First-principles data

Q: What does optB88-vdW//rev-vdW-DF2 give for Mo(PhEt)2 adsorbed on Mo(110) precovered with 9.1 O per nm² (1.75 nm² cell, PhEt: ethylbenzene) (remark: the same calculation in rev-vdW-DF2 missed its lab check on clean surfaces; includes a transfer of charge that depends on the cell, and is probably overstated)?
A: The adsorption energy (negative values indicate binding) is -2.08 eV.